Calculated properties

Formula; Space group; Case; Theory; Cell volume per atom [Å³/atom]
Pb3CdS2Se2; R3m; -2.25% biaxial strain in the (11-20) plane; PET-OMAD-S (machine-learned potential); 24.9